crystal  space group  case  measured  theory  result
CsSnBrI<sub>2</sub> perovskite  P4/mmm  -1.5% biaxial strain in the (001) plane  -  DFT-r2SCAN  lattice parameter along the a axis 6.169 angstrom; unit-cell parameter c 5.847 angstrom; ρ 4.367 g/cm³; ⟨d<sub>NN</sub>⟩ 3.253 angstrom; shortest I nearest-neighbour distance 3.085 angstrom; distance from I to its farthest first-shell neighbor 3.085 angstrom
trigonal Se  P3<sub>2</sub>21  +3.6% biaxial strain in the (11-20) plane  unstrained Se (P3121): a = 4.36, c = 4.95 Å (298 K, crystalline); unstrained Se (α, blue, hexagonal, P3121): density 4.79 g/cm³ (293 K)  PBE+D3(BJ)  lattice parameter along the a axis 4.138 angstrom; unit-cell parameter c 5.321 angstrom; ρ 5.165 g/cm³; ⟨d<sub>NN</sub>⟩ 2.448 angstrom; shortest Se nearest-neighbour distance 2.441 angstrom; distance from Se to its farthest first-shell neighbor 2.462 angstrom
Ge<sub>2</sub>ZrTiO<sub>6</sub>  P4/mmm  -  -  DFT-r2SCAN  lattice parameter along the a axis 4.011 angstrom; unit-cell parameter c 7.930 angstrom; ρ 4.951 g/cm³; ⟨d<sub>NN</sub>⟩ 2.103 angstrom
LiSrTiH<sub>6</sub>  F-43m  -1% uniaxial strain along [111]  -  DFT-PBEsol  lattice parameter along the a axis 7.566 angstrom; ρ 2.277 g/cm³; ⟨d<sub>NN</sub>⟩ 1.946 angstrom; shortest Li nearest-neighbour distance 1.921 angstrom; distance from Li to its farthest first-shell neighbor 1.947 angstrom; mean transverse normal strain 0.326 %
V<sub>2</sub>CoNiSi<sub>8</sub>  R3m  +1% biaxial strain in the (0001) plane  -  DFT-PBE  lattice parameter along the a axis 3.687 angstrom; unit-cell parameter c 43.74 angstrom; ρ 4.298 g/cm³; ⟨d<sub>NN</sub>⟩ 2.362 angstrom; shortest V nearest-neighbour distance 2.510 angstrom; distance from V to its farthest first-shell neighbor 2.692 angstrom
Nb2AlC MAX phase  P63/mmc  -2% biaxial strain in the (11-20) plane  unstrained Nb2AlC (P63/mmc): a = 3.107, c = 13.888 Å (polycrystal, aluminium-poor samples), density 6.34 g/cm³ (polycrystal)  DFT-PBE  lattice parameter along the a axis 3.081 angstrom; unit-cell parameter c 13.66 angstrom; ρ 6.537 g/cm³; ⟨d<sub>NN</sub>⟩ 2.325 angstrom; shortest Al nearest-neighbour distance 2.826 angstrom; distance from Al to its farthest first-shell neighbor 3.162 angstrom
CaHgP  P-62m  -  -  DFT-PBEsol  lattice parameter along the a axis 7.429 angstrom; unit-cell parameter c 4.123 angstrom; ρ 6.867 g/cm³; ⟨d<sub>NN</sub>⟩ 2.864 angstrom
Y2TaNbO8  P2  at 12 GPa  -  DFT-PBE  lattice parameter along the a axis 5.054 angstrom; lattice constant b 5.306 angstrom; unit-cell parameter c 5.235 angstrom; ρ 6.892 g/cm³; ⟨d<sub>NN</sub>⟩ 1.963 angstrom; shortest O nearest-neighbour distance 1.850 angstrom
GeSi<sub>4</sub>C<sub>5</sub>  R3m  -  -  rev-vdW-DF2  lattice parameter along the a axis 2.714 angstrom; unit-cell parameter c 50.95 angstrom; ρ 3.755 g/cm³; ⟨d<sub>NN</sub>⟩ 1.893 angstrom; shortest Ge nearest-neighbour distance 2.602 angstrom; distance from Ge to its farthest first-shell neighbor 2.714 angstrom
MoSeTe  P-6m2  -1.2% biaxial strain in the (0001) plane  -  rev-vdW-DF2  lattice parameter along the a axis 3.375 angstrom; unit-cell parameter c 13.62 angstrom; ρ 7.478 g/cm³; ⟨d<sub>NN</sub>⟩ 2.631 angstrom; shortest Se nearest-neighbour distance 2.556 angstrom; distance from Se to its farthest first-shell neighbor 2.556 angstrom
TiCrCSi  R3m  at 6 GPa  -  DFT-PBE  lattice parameter along the a axis 2.925 angstrom; unit-cell parameter c 18.71 angstrom; ρ 5.030 g/cm³; ⟨d<sub>NN</sub>⟩ 2.134 angstrom
RuCoNiSi<sub>6</sub>  Imm2  at 8 GPa  -  DFT-PBEsol  lattice parameter along the a axis 3.731 angstrom; lattice constant b 5.499 angstrom; unit-cell parameter c 11.34 angstrom; ρ 5.530 g/cm³; ⟨d<sub>NN</sub>⟩ 2.294 angstrom; shortest Ni nearest-neighbour distance 2.299 angstrom
MnFe<sub>2</sub>Ni<sub>9</sub>  Cmmm  at 6 GPa  -  DFT-PBEsol  lattice parameter along the a axis 4.905 angstrom; lattice constant b 14.71 angstrom; unit-cell parameter c 3.465 angstrom; ρ 9.232 g/cm³; ⟨d<sub>NN</sub>⟩ 2.437 angstrom; shortest Mn nearest-neighbour distance 2.452 angstrom
Ga<sub>5</sub>Al<sub>2</sub>SbAs<sub>6</sub>  R3m  at 6 GPa  -  DFT-PBEsol  lattice parameter along the a axis 3.953 angstrom; unit-cell parameter c 67.94 angstrom; ρ 5.277 g/cm³; ⟨d<sub>NN</sub>⟩ 2.406 angstrom; shortest As nearest-neighbour distance 2.393 angstrom; distance from As to its farthest first-shell neighbor 2.411 angstrom
MnRhNiGe  F-43m  -  -  DFT-PBEsol  lattice parameter along the a axis 5.890 angstrom; ρ 9.399 g/cm³; ⟨d<sub>NN</sub>⟩ 2.551 angstrom
Nb<sub>2</sub>O<sub>5</sub>  Pmmn  +0.75% biaxial strain in the (010) plane  unstrained Nb2O5 (phase not stated): density 4.47 g/cm³  DFT-r2SCAN  lattice parameter along the a axis 3.850 angstrom; lattice constant b 12.85 angstrom; unit-cell parameter c 3.999 angstrom; ρ 4.462 g/cm³; ⟨d<sub>NN</sub>⟩ 1.858 angstrom; shortest O nearest-neighbour distance 1.775 angstrom
Er<sub>2</sub>MnB<sub>2</sub>  P4<sub>2</sub>/mnm  -  -  DFT-PBE  lattice parameter along the a axis 5.712 angstrom; unit-cell parameter c 9.778 angstrom
Cs<sub>2</sub>AgSbI<sub>6</sub>  P4/mmm  -  -  DFT-PBE  lattice parameter along the a axis 6.054 angstrom; unit-cell parameter c 12.43 angstrom; ρ 4.581 g/cm³; ⟨d<sub>NN</sub>⟩ 3.225 angstrom; shortest Cs nearest-neighbour distance 4.027 angstrom; distance from Cs to its farthest first-shell neighbor 4.315 angstrom
Sr3MnNiO6  C2/c  -  -  PBE+U  lattice parameter along the a axis 9.085 angstrom; lattice constant b 9.682 angstrom; unit-cell parameter c 6.759 angstrom; lattice angle β of the conventional cell 93.60 degrees
NbZrCN  P4/mmm  at 4 GPa  -  DFT-PBEsol  lattice parameter along the a axis 3.155 angstrom; unit-cell parameter c 4.512 angstrom; ρ 7.771 g/cm³; ⟨d<sub>NN</sub>⟩ 2.231 angstrom; shortest Zr nearest-neighbour distance 2.231 angstrom; distance from Zr to its farthest first-shell neighbor 2.256 angstrom
Ir2PtNiSi4  Pm  -3% biaxial strain in the (001) plane  -  DFT-PBEsol  lattice parameter along the a axis 5.158 angstrom; lattice constant b 3.387 angstrom; unit-cell parameter c 6.156 angstrom; ρ 11.59 g/cm³; ⟨d<sub>NN</sub>⟩ 2.361 angstrom; shortest Si nearest-neighbour distance 2.326 angstrom
GeScBiTe<sub>4</sub>  I-4m2  +2% uniaxial strain along [001]  -  DFT-r2SCAN  lattice parameter along the a axis 6.068 angstrom; unit-cell parameter c 12.30 angstrom; ρ 6.134 g/cm³; ⟨d<sub>NN</sub>⟩ 2.968 angstrom; shortest Sc nearest-neighbour distance 2.927 angstrom; distance from Sc to its farthest first-shell neighbor 3.036 angstrom
Li<sub>2</sub>PtOsO<sub>6</sub>  R-3  -3% biaxial strain in the (0001) plane  -  DFT-PBE  lattice parameter along the a axis 4.983 angstrom; unit-cell parameter c 13.74 angstrom; ρ 8.348 g/cm³; ⟨d<sub>NN</sub>⟩ 1.893 angstrom; shortest Os nearest-neighbour distance 1.920 angstrom; distance from Os to its farthest first-shell neighbor 1.920 angstrom
Ti2ZrMoSi4  Pm  +3.6% uniaxial strain along [100]  -  DFT-PBE  lattice parameter along the a axis 5.242 angstrom; lattice constant b 3.666 angstrom; unit-cell parameter c 6.529 angstrom; ρ 5.233 g/cm³; ⟨d<sub>NN</sub>⟩ 2.516 angstrom; shortest Si nearest-neighbour distance 2.413 angstrom